Calculated properties

DFT-HSE06 gives KNi(SO4)2 (P-3) a theoretical lowest direct bandgap of 1.21 eV.
DFT-HSE06 predicts that trigonal Zn2GeF6 (P-31m, No. 162) has a theoretical lowest direct bandgap of 5.35 eV and a theoretical Eg (with SOC) of 4.90 eV.
GW (G0W0 from r2SCAN) gives tetragonal ZnAg2SiTe4 (I-4, No. 82) a theoretical lowest direct bandgap of 1.68 eV, a Z_VBM of 0.77, a quasi-particle pole strength at the conduction band bottom of 0.78, a theoretical Eg (with SOC) of 1.51 eV and a theoretical direct band gap with SOC of 1.51 eV.
DFT-HSE06 predicts that tetragonal Cu2SrS2 (I41/amd, No. 141) has a theoretical lowest direct bandgap of 3.07 eV and a theoretical Eg (with SOC) of 3.06 eV.
DFT-HSE06 predicts that monoclinic YbNpP2O8 (C2, No. 5) has a theoretical lowest direct bandgap of 0.64 eV.
DFT-HSE06 gives monoclinic C16H20N2O (C2, No. 5) a theoretical lowest direct bandgap of 4.50 eV and a theoretical Eg (with SOC) of 4.50 eV.
DFT-HSE06 predicts that cubic AgTbFr2Br6 (Fm-3m, No. 225) (remark: 4f levels left out) has a theoretical lowest direct bandgap of 5.05 eV, a theoretical Eg (with SOC) of 4.43 eV and a theoretical direct band gap with SOC of 4.91 eV.
DFT-r2SCAN gives rhombohedral Al2Zn3SeS5 (R3, No. 146) a theoretical lowest direct bandgap of 2.94 eV.
DFT-HSE06 predicts that cubic TaPuBa2O6 (Fm-3m, No. 225) has a theoretical lowest direct bandgap of 1.98 eV.
DFT-HSE06 predicts that orthorhombic Tm2BaO4 (Pnma, No. 62) (remark: 4f levels left out) has a theoretical lowest direct bandgap of 4.81 eV.
DFT-HSE06 predicts that NaCa3OsO6 (R-3c) has a theoretical lowest direct bandgap of 2.72 eV.
DFT-HSE06 predicts that hexagonal CoK6Se4 (P63mc, No. 186) has a theoretical lowest direct bandgap of 2.67 eV.
DFT-HSE06 gives NaSmP4O12 (P21/c) (remark: 4f levels left out) a theoretical lowest direct bandgap of 7.70 eV.
DFT-HSE06 predicts that triclinic HgAgLi2F8 (P-1, No. 2) has a theoretical lowest direct bandgap of 2.25 eV and a theoretical Eg (with SOC) of 2.17 eV.
DFT-HSE06 gives cubic IrSrKH6 (F-43m, No. 216) a theoretical lowest direct bandgap of 4.59 eV, a theoretical Eg (with SOC) of 4.18 eV and a theoretical direct band gap with SOC of 4.26 eV.
r2SCAN+rVV10 predicts that Ca3GeBr2 (Immm) has a theoretical lowest direct bandgap of 0.44 eV.